| compound | functional | remark | result |
|---|---|---|---|
| a single Al adatom at a B step (with a triangular microfacet), with Cu in every second site of its edge, of Al(111) | r²SCAN+rVV10 | the added element's arrangement is assumed | distance to the nearest Cu atom (at the step's foot) 2.53 Å; magnitude of its Hirshfeld spin moment (at the step's foot) 0.00 μB |
| single Ti atom adsorbed on the Cu(110) surface at a biaxial tensile strain of 3% | r²SCAN+rVV10 | - | distance to the nearest Cu atom (at the easiest hop's saddle) 2.42 Å; height above the clean surface's outermost atom (at the easiest hop's saddle) 1.19 Å; Bader charge (at the easiest hop's saddle) 1.05 e; magnitude of its Hirshfeld spin moment (at the easiest hop's saddle) 1.65 μB |